Computed values

HSE06 (partly with r²SCAN force constants) + T-matrix and Boltzmann transport gives interstitial Na in β-Si3N4 (P63/m) (charge +1, no free-carrier scattering, 1e20 defects/cm³, averaged over directions) (remark: the same calculation in r2SCAN missed its lab check on dopants that give free carriers; the defect's scattering is probably a little low; this method makes the pure crystal's conductivity far too high; rough, as an atom is too loosely held to be harmonic) a lattice thermal conductivity at 300 K with defect scattering from force-constant changes only (defect mass neglected) of 146 W m⁻¹ K⁻¹.